Simulation summary

Within HSE06-D3(BJ)//r2SCAN+rVV10 with a ωB97M-V cluster correction, the etch step (*Ge)GeBr3 + Br(g) → *Ge• + GeBr4(g) (Br• breaking the last Ge-Ge back bond; once the site has reacted with 2 HBr) on Ge(111) terminated with one H per outermost Ge atom (1.25 nm² cell) (remark: not checked against measurements; without the halogen atom's spin-orbit coupling) is found to have an adsorption energy before reaction (negative if bound) of -0.22 eV. Within RPBE//r2SCAN+rVV10, the etch step (*O)SiF3 + HCOOH(g) → *OH + SiF3(OCHO)(g) (HCOOH breaking the last Si-O back bond; once the site has reacted with 2 HF) on α-cristobalite SiO2(101) with 4.9 single silanols per nm² (1.63 nm² cell) (remark: not checked against measurements) is found to have an adsorption energy before reaction (negative if bound) of -0.10 eV, a reaction energy (from the separated reactants to the separated products) of 0.23 eV, a reaction energy (from the separated reactants to the separated products, at the best site found) of 0.16 eV, a reaction energy (from the separated reactants to the adsorbed products, before desorption) of 0.36 eV and a desorption energy of the gaseous product of -0.13 eV. The reaction AsH3(g) + CH3* → AsH2* + CH4(g) (exchange with a surface group; the molecule's H atom bonds to the surface group's C atom, and the rest of the molecule stays on the surface) at a surface Ga atom on otherwise clean (2×4)-reconstructed (001) surface of GaP with mixed dimers (a neighbouring P bears H, 2.36 nm² cell) was studied in r2SCAN+rVV10 (remark: not checked against measurements), where its adsorption energy before reaction (negative if bound) equals -0.56 eV, its reaction energy (from the separated reactants to the separated products) equals -0.59 eV, its reaction energy (from the separated reactants to the adsorbed products, before desorption) equals -0.72 eV and its desorption energy of the gaseous product equals 0.14 eV. Within r2SCAN+rVV10, the etch step CH3Cl(g) → CH3 (on 1 O) + Cl (on 1 Al), with the surface's O-Al and O-Al formed (CH3Cl breaking its C-Cl bond) on bare (0001) face of alpha-phase Al2O3 (1.37 nm² cell) (remark: not checked against measurements) is found to have an adsorption energy before reaction (negative if bound) of -0.96 eV and a reaction energy (from the separated reactants to the product) of -1.88 eV. The reaction N-H* + SiHMe(OEt)2 → N-SiHMe(OEt)* + EtOH (first ligand exchange) on NH2/NH-terminated β-Si3N4(0001) (6.0 and 6.0 nm⁻², respectively) (1.50 nm² cell) was studied in rev-vdW-DF2//r2SCAN+rVV10 (remark: not checked against measurements), where its adsorption energy before reaction (negative if bound) equals -0.66 eV, its reaction energy (from the separated reactants to the separated products) equals 0.09 eV, its reaction energy (from the separated reactants to the separated products, at the best site found) equals 0.01 eV, its reaction energy (from the separated reactants to the adsorbed products, before desorption) equals -0.05 eV and its desorption energy of the gaseous product equals 0.14 eV. Within HSE06-D3(BJ)//r2SCAN+rVV10 with a ωB97M-V cluster correction, the reaction NH3(g) + H* → NH2* + H2(g) (exchange with a surface group; the two bonds swap partners) at a surface Si atom on H-covered 4H-SiC(11-20) (1.07 nm² cell) (remark: not checked against measurements) is found to have an adsorption energy before reaction (negative if bound) of -0.18 eV, a reaction energy (from the separated reactants to the separated products) of -0.40 eV, a reaction energy (from the separated reactants to the adsorbed products, before desorption) of -0.46 eV and a desorption energy of the gaseous product of 0.05 eV. The reaction OH* + tBuOH → OtBu* + H2O (surface group's replacement) on hydroxylated monoclinic HfO2(-111), with 2.3 terminal OH and 2.3 bridging OH per nm² (1.31 nm² cell) was studied in RPBE//r2SCAN+rVV10 (remark: not checked against measurements), where its adsorption energy before reaction (negative if bound) equals -0.19 eV, its reaction energy (from the separated reactants to the separated products) equals 0.31 eV, its reaction energy (from the separated reactants to the separated products, at the best site found) equals 0.36 eV, its reaction energy (from the separated reactants to the adsorbed products, before desorption) equals 0.22 eV and its desorption energy of the gaseous product equals 0.09 eV. The reaction B(C2H5)3(g) → B(C2H5)2* + C2H5* (dissociative adsorption; B(C2H5)2 goes to the N atom and C2H5 to the Ga atom) at two top atoms that face each other across a trough (bare Ga and bare N) on GaN(10-10) surface without adsorbates (1.32 nm² cell) was studied in ωB97M-V//r2SCAN+rVV10 (remark: not checked against measurements), where its adsorption energy before reaction (negative if bound) equals -1.68 eV and its reaction energy (from the separated reactants to the product) equals -2.03 eV. Within RPBE//r2SCAN+rVV10, the reaction H2Se(g) → SeH* + H* (dissociative adsorption; SeH goes to the Si adatom and H to the Si rest atom) at an adatom and the nearest rest atom (bare Si and bare Si) on clean Si(111)-2×2 with adatoms (1.54 nm² cell) (remark: not checked against measurements; its electronic state is in doubt; the surface has already gained unpaired spins) is found to have an adsorption energy before reaction (negative if bound) of 0.21 eV. The etch step *Ga + *OH + HI(g) → *Ga-I + H2O(g) (HI turning OH into H2O) on beta-Ga2O3(010) bearing 5.8 terminal OH/nm² and 5.8 bridging OH/nm² (1.37 nm² cell) was studied in HSE06-D3(BJ)//r2SCAN+rVV10 (remark: not checked against measurements), where its adsorption energy before reaction (negative if bound) equals -0.46 eV, its reaction energy (from the separated reactants to the separated products) equals -0.24 eV, its reaction energy (from the separated reactants to the separated products, at the best site found) equals -0.93 eV and its reaction energy (from the separated reactants to the adsorbed products, before desorption) equals -1.50 eV. The ligand transfer F* + Zn(C2H5)2 → C2H5* + ZnF(C2H5), which hands C2H5 to a top Al atom (originally bonded to 5 F) on α-AlF3(01-12), five-coordinated site (1.92 nm² cell) was studied in ωB97M-V//r2SCAN+rVV10 (remark: not checked against measurements), where its adsorption energy before reaction (negative if bound) equals -1.32 eV, its reaction energy (from the separated reactants to the adsorbed products, before desorption) equals -0.72 eV and its reaction energy (from the separated reactants to the separated products, in the surface's lowest form found) equals 1.29 eV.